Simulation summary

Q: What does r2SCAN + T-matrix give for a vacant O lattice site in wurtzite ZnO (neutral) (remark: not checked against measurements; a lower structure may have been missed; this charge state may not be the stable one)?
A: The lowest-lying phonon scattering resonance frequency, phase-shift derived, sharp or broad is 2.7 THz.